Computed values

- InGaZnO4 (amorphous, low density, 5.53 g/cm³), Ga atom (neighbours O at 1.83, 1.92 and 1.92 Å; H at 1.53 Å; nearest metal Ga at 2.73 Å; 1.53 Å from the defect) at interstitial H (charge -1; as H on metal; nearest metals Ga at 1.5 Å, Ga at 2.5 Å, Zn at 2.8 Å, Ga at 3.3 Å and Ga at 3.4 Å): HSE06 on r2SCAN geometries (remark: such values missed their lab check; a learned potential made the glass; usually not the lowest form at this charge; includes a lasting rearrangement of the glass) C_Q (e²qQ/h) of ⁷¹Ga 30.1 MHz, quadrupolar asymmetry parameter ηQ 0.85